{"formula": "gas-phase addition reaction between Mo((CH3)3CN)2(N(CH3)2)2 and CH3OH that gives Mo((CH3)3CNH)((CH3)3CN)(N(CH3)2)2(CH3O)", "xc": "PBE0-D3(BJ)//ωB97X-D3(BJ)", "remark": "not checked against measurements", "enthalpy barrier at 298 K with respect to the free reactants on the singlet potential energy surface [kJ/mol]": 40.0}
{"formula": "oxidative addition reaction RhH(CO)3 + CH3OH → RhH2(CH3O)(CO)3 in the gas phase", "xc": "ωB97M-V//ωB97X-D3(BJ)", "remark": "this method missed its lab check on activation energies", "enthalpy barrier at 298 K with respect to the free reactants on the singlet potential energy surface [kJ/mol]": 150.9}